Calculated properties

Task: estimate the HSE06 hybrid DFT result for the Ga$_{5}$Co$_{6}$Fe(0 1 0) surface [Cmmm, no. 65] (d$_{slab}$ = 6.0 Å) (remark: doubtful: it includes the strain energy of another functional's geometry).
Answer: surface energy 1.10 J/m2

Q: What does r2SCAN meta-GGA give for a neutral In vacancy defect (Vac$_\text{In}$) (site 4 of 5) in GaIn$_{5}$As$_{6}$ [P3m1, no. 156] (supercell of 36 atoms)?
A: The calculated gap between filled and empty levels is 0.000 eV.

Task: estimate the r2SCAN meta-GGA result for ZnMg$_{4}$S$_{3}$Se$_{2}$ [Cm, no. 8].
Answer: formation energy -1.44 eV/atom

Q: What does HSE06 hybrid DFT give for substitutional Si on the O site (Si$_\text{O}$) (2-fold site) in palmierite-type Nb$_{2}$Ba$_{3}$O$_{8}$ (sublattice concentration 1/32) (remark: doubtful: two programs disagree under PBEsol)?
A: The largest spin moment on one atom is 0.660 μB.

Task: estimate the rev-vdW-DF2 result for PtSnHfS$_{6}$ [Cm, no. 8] (remark: doubtful).
Answer: electron effective mass 1.20 m_e

Task: estimate the MACE-MPA-0 (machine-learned potential) result for a neutral As vacancy defect (Vac$_\text{As}$) (site 1 of 3) in Nb$_{4}$Ta$_{2}$As$_{3}$P$_{3}$ [Imm2, no. 44] (48-atom supercell, referenced to the pure elements).
Answer: formation energy 2.99 eV

Q: What does r2SCAN meta-GGA give for In$_{2}$Cu$_{9}$Ti [C2/m, no. 12]?
A: The lattice constant a is 8.429 Å, the lattice constant b is 4.866 Å and the lattice constant c is 8.527 Å.

Task: estimate the sX-LDA result for the HgS(1 0 0) surface [Pmmn, no. 59] (d$_{slab}$ = 8.4 Å).
Answer: electron affinity 4.96 eV

Task: estimate the r2SCAN meta-GGA result for substitutional As on the Sb site (As$_\text{Sb}$) in CuAgSb [P4/nmm, no. 129] (sublattice concentration 1/8).
Answer: substitution energy 0.09 eV

Task: estimate the r2SCAN+SOC result for MoNbSi [P$\bar{6}$2m, no. 189].
Answer: volume 15.4 Å³/atom

Q: What does DFT (PBEsol) give for PtRu$_{2}$Sc$_{3}$ [P4/mmm, no. 123]?
A: The density of states within about 0.2 eV of the Fermi level is 0.428 states/eV per atom, the shear modulus (Hill average) is 62.71 GPa, the Young's modulus (Hill average) is 166.1 GPa, the elastic constant C11 is 248.4 GPa, the elastic constant C12 is 115.3 GPa and the elastic constant C13 is 107.4 GPa.

Task: estimate the r2SCAN+D3(BJ) result for a 2D sheet of Pt$_{3}$VS$_{3}$Se$_{5}$ [Cm, no. 8] (2 ML).
Answer: magnetic moment 0.08 μB/atom

Q: What does r2SCAN+SOC give for Cu$_{2}$Y$_{2}$P$_{3}$ [P$\bar{1}$, no. 2]?
A: The density of states within about 0.4 eV of the Fermi level is 0.120 states/eV per atom.

Task: estimate the DFT (PBEsol) result for the Rb$_{2}$N$_{3}$I(1 0 0) surface [P4/mbm, no. 127] (d$_{slab}$ = 12.4 Å).
Answer: surface energy 0.16 J/m2

Q: What does DFT (PBEsol) give for substitutional As on the Sn site (As$_\text{Sn}$) in Sn$_{2}$La$_{5}$O$_{12}$ [C2/m, no. 12] (sublattice concentration 1/4)?
A: The density of states within about 0.4 eV of the Fermi level is 0.712 states/eV per atom.

Q: What does r2SCAN+D3(BJ) give for a 2D sheet of MoTaS$_{3}$Se [Cm, no. 8] (thickness 1 layer)?
A: The cleavage energy is 0.48 J/m2.

Task: estimate the HSE06 hybrid DFT result for substitutional F on the O site (F$_\text{O}$) (site 4 of 8) in Ta$_{2}$AlLaO$_{8}$ [Cm, no. 8] (6.25% F doping) (remark: doubtful).
Answer: net spin moment of the cell 0.000 μB and largest spin moment on one atom 0.000 μB

Q: What does vdW-DF2 give for CoIr$_{6}$Ru$_{5}$ [Immm, no. 71]?
A: The density of states within about 0.4 eV of the Fermi level is 1.052 states/eV per atom, the spin polarisation near the Fermi level is -1.36 % and the largest spin moment on one atom is 0.474 μB.

Task: estimate the r2SCAN+rVV10 result for neutral Al on the Zr site (Al$_\text{Zr}$) in Al$_{3}$NiPtCoZr$_{3}$ [P3, no. 143] (supercell of 27 atoms).
Answer: density of states within about 0.4 eV of the Fermi level 0.460 states/eV per atom

Q: What does HSE06 hybrid DFT give for CoMnBaP$_{2}$ [I$\bar{4}$m2, no. 119]?
A: The calculated band gap is 0.00 eV.

Q: What does r2SCAN+SOC give for the ScAsTe(0 1 0) surface [Pnma, no. 62] (d$_{slab}$ = 5.8 Å)?
A: The work function is 4.67 eV.

Q: What does DFT (PBEsol) give for Y$_{4}$MgTe$_{5}$ [I4/m, no. 87]?
A: The bulk modulus is 62 GPa.

Q: What does MS2 give for CdMgHg2S3Se [Pm]?
A: The hole mass (harmonic mean over directions) is 0.220 m_e and the energy of mixing from CdHg3S3Se and CdMg3S3Se in the Amm2 structure is 7.008 meV/atom.

Task: estimate the r2SCAN meta-GGA result for the trigonal InNa$_{3}$Cl$_{6}$(0001) surface [P$\bar{3}$1c, no. 163] (d$_{slab}$ = 12.4 Å).
Answer: ionization potential 8.69 eV